DFT results

We ran PBEsol on Bi2 Zn1 Zr6 (space group P-62m) and found that its logarithmic mean energy of the phonons that couple, with spin-orbit coupling is 14.3 meV and its product of λ and the phonons' mean square energy, with spin-orbit coupling is 60 meV².